WZ gallium monoarsenide, H in an interstitial position by r2SCAN with HSE06 band edges → trap level Et − Ev (-/+) 0.65 eV, trap depth Ec − Et (-/+) 0.70 eV
Cs3B6H12Se4Br (P63mc), Se vacancy, site 2b at 1/3 2/3 0.28, in equilibrium with the phases into which the crystal would decompose by r2SCAN with HSE06 band edges (remark: further charges may be stable) → defect formation enthalpy with the Fermi energy at midgap 1.68 eV
monoclinic potassium indium pyrophosphate (KInP2O7) (P21/c), (110)-oriented surface, outermost layer O, subsurface a half layer of K2O2 and K by r²SCAN → E − E_VBM of occupied surface states 0.80 eV, bulk CBM minus lowest unoccupied surface-state energy 0.32 eV, direction-averaged surface stress (tensile positive) 0.7 N/m
monoclinic hafnium zirconate (HfZrO4) (Pc), Y at the Hf position paired with Mg at the Hf position, ordered alloy structure by PBE0 (remark: Mg_Hf–Y_Hf(-3) can rearrange into a lower defect; Mg_Hf–Y_Hf can rearrange into a lower defect) → Eb (energy released on pairing) for Mg_Hf′′ + Y_Hf′ ⇌ (Mg_Hf–Y_Hf)′′′ -0.27 eV
triclinic Hf7TiO16 (P1), missing Ti atom by r2SCAN with HSE06 band edges → no-phonon line energy for electron trapping by the defect in charge state -3 2.84 eV, E_rel (e⁻ capture at q = -3) 1.50 eV, mean phonon energy Eph for capture of an electron by the -3 charge state 54 meV, lower-bound Huang-Rhys factor for capture of an electron by the defect with charge -3 27.7, classical activation energy for non-radiative electron capture by a centre of charge -3 0.30 eV, emission peak energy for radiative electron capture in charge state -3 1.34 eV
tetragonal Sr2CaPd4Sb3(100) slab (P-4m2), outermost layer SrCaPd2Sb, subsurface SrPd2Sb2 by r²SCAN → electron work function 3.19 eV
tetragonal germanium disulphide (GeS2) (I-42d), Cl at the S position by r2SCAN with HSE06 band edges → luminescence band width at room temperature for capture of a hole by the defect with charge 0 0.55 eV
rhombohedral V5Ga2C3(0001) slab (R-3m), outermost layer Ga, subsurface V, C and V by r²SCAN → electron work function 4.38 eV